First-principles data

## hexagonal ZrPdP (P-62m)
PBEsol results
lowest zone-center optical phonon frequency (negative if imaginary): 115.0 cm⁻¹
phonon contribution to the basal-plane electrical resistivity at room temperature: 126.0 micro-ohm cm
phonon contribution to the c-axis resistivity at room temperature: 84.05 micro-ohm cm
λep: 0.923
average distance an electron travels between collisions at room temperature: 1.797 nm

## tetragonal HfRh2Fe (P4/mmm)
HSE12 results
remark: not the ground state; doubtful: the cell isn't fully relaxed
density of states within about 0.2 eV of the Fermi energy: 0.382 states/eV per atom
spin polarisation near the Fermi level: -81.28 %
maximum site-projected spin moment: 3.696 μB

## MgAl2Se4 spinel
r2SCAN+D3(BJ) results
remark: doubtful: it includes the strain energy of another functional's geometry
ΔHf: -1.1 eV per atom

## trigonal CsNaWCl6 (P312)
r2SCAN results
ΔHf: -1.5 eV per atom

## tetragonal Au3SnSb2 (I4/mmm)
HSE06 results
remark: doubtful: it includes the strain energy of another functional's geometry
ΔHf: 0.0 eV per atom

## tetragonal ScRhAu2 (P4/mmm)
LDA results
bulk elastic modulus: 194 GPa

## tetragonal Ta2NbIn (P4/mmm)
WC results
remark: doubtful
average electron speed at the Fermi level: 3.461 10⁵ m/s

## Au2Ga2Te3Se (C2)
r2SCAN results
average distance from Te to its 4 nearest neighbors: 2.682 angstrom
average distance from Se to its 4 nearest neighbors: 2.566 angstrom

## tetragonal ordered Ba0.8Ca0.2Te (I4/mmm), ε_biax = +0.8% in the (110) plane
rev-vdW-DF2 results
volume: 42 Å^3/atom

## monoclinic CuHgGaTe3 (Cm)
PET-OMAD-S (machine-learned potential) results
lowest zone-center optical phonon frequency (negative if imaginary): 25.95 cm⁻¹
lattice thermal conductivity at room temperature, averaged over x, y and z: 1.888 W/m·K
isotropic average of the lattice thermal conductivity tensor at room temperature in the absence of isotopic disorder: 1.897 W/m·K

## cubic CrIr3 (Pm-3m), ε_biax = -1.5% in the (110) plane
r2SCAN+SOC results
magnetization M: 0.4 μ_B/atom

## hexagonal Nb4TiCN4 (P-6m2)
PET-OMat-S (machine-learned potential) results
bulk elastic modulus: 287 GPa

## CuNiGe3O8 (Cm), -0.75% biaxial strain in the (100) plane
HSE06 results
distance from O to its farthest first-shell neighbor: 2.109 angstrom
out-of-plane strain normal to (100): 0.517 %

## rhombohedral CuSnAsSb (R3m)
r2SCAN results
ρ: 5.956 g/cm^3
nearest-neighbor distance averaged over all atoms: 2.522 angstrom
unit-cell parameter a: 4.152 angstrom
length of lattice vector c: 21.23 angstrom
⟨dNN⟩ (Cu site, 4-fold coordination): 2.480 angstrom

## trigonal Ca3Zn5O8 (P3m1)
r2SCAN results
ρ: 4.324 g/cm^3
nearest-neighbor distance averaged over all atoms: 2.005 angstrom
unit-cell parameter a: 3.427 angstrom
length of lattice vector c: 21.71 angstrom
⟨dNN⟩ (Ca site, 4-fold coordination): 2.176 angstrom

## rhombohedral RbAuF6 (R-3)
SevenNet-0+D3(BJ) (machine-learned potential) results
remark: without LO-TO splitting
maximum zone-center phonon frequency (no LO-TO splitting): 549 cm⁻¹

## monoclinic CaPdBr5 (C2/c)
SevenNet-0 (machine-learned potential) results
lowest zone-center optical phonon frequency (negative if imaginary): -107.7 cm⁻¹

## rhombohedral SnGeSTe (R3m)
MACE-MPA-0 (machine-learned potential) results
C44: 15.84 GPa
VRH Poisson's ratio: 0.317
polycrystalline longitudinal sound velocity: 3.194 km s⁻¹
polycrystalline transverse sound velocity: 1.655 km s⁻¹
Debye temperature (elastic): 182.9 K

## tetragonal Au2ZnGeSe4 (I-42m)
LDA results
remark: doubtful: it includes the strain energy of another functional's geometry
ΔHf: -0.1 eV per atom

## rhombohedral LiLu2NbO6 (R3)
TASK results
remark: doubtful
electron effective mass m*: 4.39 m_0

## orthorhombic GaIn3PAs3 (Pmm2)
PBEsol results
volume: 26 Å^3/atom

## tetragonal Nb2Rh (I4/mcm)
r2SCAN results
density of states within about 0.2 eV of the Fermi energy: 0.778 states/eV per atom
intraband plasma frequency ωp (isotropic average): 3.349 eV
intraband plasma energy for polarisation parallel to the basal plane: 3.366 eV
ħω_p,c: 3.316 eV
orientationally averaged ρλ figure of merit: 14.71 10⁻¹⁶ Ω m²
ρλ figure of merit for basal-plane transport: 14.72 10⁻¹⁶ Ω m²

## rhombohedral YAsO3 (R3m)
r2SCAN results
remark: without LO-TO splitting
maximum zone-center phonon frequency (no LO-TO splitting): 747 cm⁻¹

## triclinic HgGaAlTeSe3 (P1)
vdW-DF-cx results
remark: doubtful: it includes the strain energy of another functional's geometry
energy relative to the composition-weighted average of HgGaAlTe4 and HgGaAlSe4 in their I-4 forms: 7.561 meV atom⁻¹

## rhombohedral B4N2PAs (R3m)
PBEsol results
Debye temperature (elastic): 912.1 K

## tetragonal Rb2PdF5 (P4/mmm), ε_biax = -1.2% in the (100) plane
PBEsol results
volume: 19 Å^3/atom

## Ti7VC4 (R3m)
MACE-MPA-0 (machine-learned potential) results
remark: without LO-TO splitting
maximum zone-center phonon frequency (no LO-TO splitting): 677 cm⁻¹

## tetragonal BaSrTi2N4 (I-4)
PET-OMat-S (machine-learned potential) results
volume: 17 Å^3/atom

## orthorhombic BaCa3SbTe2Cl (Immm)
HSE06 results
average distance from Ca to its 6 nearest neighbors: 3.252 angstrom

## trigonal MgZn7S6Se2 (P3m1)
PBEsol results
bulk elastic modulus: 72 GPa

## FrScTe2 (P63/mmc)
r2SCAN results
calculated band gap: 1.2 eV

## TiVSi2 (Pmc21)
PET-OMat-S (machine-learned potential) results
ΔHf: -0.6 eV per atom